First-principles data

K4CsF5 in C2/m
functional: DFT-r2SCAN
average high-frequency dielectric constant: 2.030
zero-frequency electronic refractive index (directional average): 1.425

InLaSe3 in Pnma
functional: DFT-PBEsol
remark: doubtful
average high-frequency dielectric constant: 11.30
zero-frequency electronic refractive index (directional average): 3.361